When Al(C2H5)2* + CuCl* → Al(C2H5)2Cl* + Cu* on Al/Cu-terminated θ-CuAl2(101) is calculated with rev-vdW-DF2 (remark: the saddle is only one stage's, and another may be higher; DFT didn't follow the whole path), the breaking Cu-Cl bond distance at the TS is 2.96 Å, the Al···Cl distance in the TS geometry (bond making) is 2.56 Å, the magnitude of the TS imaginary frequency with the slab atoms held fixed is 39 cm⁻¹, the net charge on the adsorbate at the saddle point (Bader partitioning) is -1.14 e and the ZPE correction to Ea,fwd is 0.00 eV. When the elementary step AlI3(ads) + CuCl(ads) → AlClI3(ads) + Cu(ads) on η2-CuAl(001) (Al/Cu termination, axes b < c < a) is calculated with rev-vdW-DF2 (remark: the barrier may be too low, as DFT didn't follow the whole path), the breaking Cu-Cl bond distance at the TS is 3.15 Å, the Al···Cl distance in the TS geometry (bond making) is 3.69 Å, the magnitude of the TS imaginary frequency with the slab atoms held fixed is 27 cm⁻¹, the net charge on the adsorbate at the saddle point (Bader partitioning) is -1.37 e and the ZPE correction to Ea,fwd is -0.01 eV.